Simulation summary

formula & symmetry & case & functional & remark & me* [mₑ] \\
\hline
AuCNO & Cmcm & - & MS0 & - & 0.75 \\
NaRb3S2 & P-4m2 & - & r2SCAN meta-GGA & - & 0.35 \\
tetragonal SrZrO3 & I4/mcm & at 12 GPa & TASK & - & 0.70 \\
BeHg2MgTe4 & P3m1 & - & HSE06 hybrid DFT & - & 0.09 \\
CdHfO7Si2 & C2 & - & r2SCAN meta-GGA & - & 0.50 \\
AgLuS2 & I4_1md & at 6 GPa & BLYP+D3 & doubtful & 0.60 \\
LiLaS2 & R-3m & - & sX-LDA & - & 0.44 \\
Al4As4SZn & R3m & - & DFT (PBEsol) & doubtful & 0.16 \\
NaO6RbTa2 & Amm2 & - & DFT (PBEsol) & doubtful & 0.39 \\
Cl6CsV & R-3m & - & DFT (PBEsol) & - & 0.98 \\
MoSSe3W & P2_1/m & at 0.5 GPa & GFN1-xTB (tight binding) & doubtful: it relaxed to a cell whose proportions differ from the given one's by over 8% & 0.78 \\
CdHgMg2Te4 & I-4 & (001) biaxial strain, ε = +1.5% & HSE06 hybrid DFT & - & 0.14 \\